Formula & Space group & Method & Result & measured \\
\hline
AgAsF$_{6}$ (silver hexafluoroarsenate(V)) & #148 & r²SCAN shifted to the HSE06 gap & refractive index n (λ → ∞) 1.49; optical dielectric constant 2.21; 589 nm refractive index 1.50; Δn(λ → ∞) 0.004; Δn(589 nm) 0.005; V$_{d}$ 65 & - \\
CsKRuO4 & P21/m & r²SCAN shifted to the HSE06 gap & refractive index n (λ → ∞) 1.86; optical dielectric constant 3.44; 589 nm refractive index 1.92; Δn(λ → ∞) 0.058; Δn(589 nm) 0.074; absorption threshold for vertical transitions at α = 1 μm⁻¹ 2.74 eV & - \\
CsAlSiO4 & Pna21 & r²SCAN shifted to the HSE06 gap & refractive index n (λ → ∞) 1.58; optical dielectric constant 2.48; 589 nm refractive index 1.59; Δn(λ → ∞) 0.007; Δn(589 nm) 0.007; V$_{d}$ 71 & CsAlSiO4 (phase not stated): refractive index = 1.574 (at 589 nm, optically isotropic) \\
LiTlNpS$_{3}$ & #63 & r²SCAN shifted to the HSE06 gap & refractive index n (λ → ∞) 2.43; optical dielectric constant 5.89; 589 nm refractive index 2.61; Δn(λ → ∞) 0.186; Δn(589 nm) 0.298; absorption threshold for vertical transitions at α = 1 μm⁻¹ 2.38 eV & - \\
KCeCuTe$_{3}$ & #63 & r²SCAN+rVV10 shifted to the HSE06 gap & refractive index n (λ → ∞) 2.95; optical dielectric constant 8.69; 589 nm refractive index 3.39; Δn(λ → ∞) 0.507; Δn(589 nm) 0.762; absorption threshold for vertical transitions at α = 1 μm⁻¹ 1.52 eV & - \\
C$_{20}$H$_{20}$Br$_{4}$O$_{8}$ & #2 & r²SCAN+rVV10 shifted to the HSE06 gap & refractive index n (λ → ∞) 1.89; optical dielectric constant 3.57; 589 nm refractive index 2.45; Δn(λ → ∞) 0.597; Δn(589 nm) 1.813; absorption threshold for vertical transitions at α = 1 μm⁻¹ 2.25 eV & - \\
C$_{16}$H$_{18}$O$_{2}$ & #43 & r²SCAN+rVV10 shifted to the HSE06 gap & refractive index n (λ → ∞) 1.75; optical dielectric constant 3.06; 589 nm refractive index 1.80; Δn(λ → ∞) 0.236; Δn(589 nm) 0.275; V$_{d}$ 20 & - \\
Y$_{2}$Bi$_{2}$O$_{7}$ & #8 & r²SCAN shifted to the HSE06 gap & refractive index n (λ → ∞) 2.19; optical dielectric constant 4.82; 589 nm refractive index 2.31; Δn(λ → ∞) 0.110; Δn(589 nm) 0.137; V$_{d}$ 10 & - \\
CsRb$_{2}$SbCl$_{6}$ & #146 & r²SCAN shifted to the HSE06 gap with spin–orbit coupling & refractive index n (λ → ∞) 1.73; optical dielectric constant 3.00; 589 nm refractive index 1.79; Δn(λ → ∞) 0.023; Δn(589 nm) 0.025; V$_{d}$ 19 & - \\
Hf$_{3}$Ni$_{4}$Sb$_{4}$ & #121 & r²SCAN shifted to the HSE06 gap & refractive index n (λ → ∞) 4.12; optical dielectric constant 17.0; 589 nm refractive index 5.12; Δn(λ → ∞) 0.036; Δn(589 nm) 0.372; absorption threshold for vertical transitions at α = 1 μm⁻¹ 1.35 eV & - \\
CsLiMnSe$_{2}$ & #119 & r²SCAN+rVV10 shifted to the HSE06 gap & refractive index n (λ → ∞) 2.13; optical dielectric constant 4.54; 589 nm refractive index 2.23; Δn(λ → ∞) 0.089; Δn(589 nm) 0.118; V$_{d}$ 15 & - \\
Li5GaS4 & P21/m & r²SCAN shifted to the HSE06 gap & refractive index n (λ → ∞) 2.09; optical dielectric constant 4.36; 589 nm refractive index 2.16; Δn(λ → ∞) 0.035; Δn(589 nm) 0.041; V$_{d}$ 23 & - \\
Ca$_{4}$Ti$_{4}$O$_{11}$ & #6 & r²SCAN+U shifted to the HSE06 gap & refractive index n (λ → ∞) 2.75; optical dielectric constant 7.55; 589 nm refractive index 2.00; Δn(λ → ∞) 0.643; Δn(589 nm) 0.219; absorption threshold for vertical transitions at α = 1 μm⁻¹ 0.99 eV & - \\
Li$_{8}$IrO$_{6}$ & #148 & r²SCAN shifted to the HSE06 gap & refractive index n (λ → ∞) 2.07; optical dielectric constant 4.27; 589 nm refractive index 1.82; Δn(λ → ∞) 0.198; Δn(589 nm) 0.784; absorption threshold for vertical transitions at α = 1 μm⁻¹ 1.62 eV & - \\
InAsO$_{4}$ (indium(III) arsenate) & #62 & r²SCAN shifted to the HSE06 gap & refractive index n (λ → ∞) 1.80; optical dielectric constant 3.22; 589 nm refractive index 1.82; Δn(λ → ∞) 0.041; Δn(589 nm) 0.040; V$_{d}$ 40 & - \\
Cd$_{2}$GeCl$_{6}$ & #162 & r²SCAN+rVV10 shifted to the HSE06 gap & refractive index n (λ → ∞) 1.98; optical dielectric constant 3.92; 589 nm refractive index 2.04; Δn(λ → ∞) 0.068; Δn(589 nm) 0.075; V$_{d}$ 24 & - \\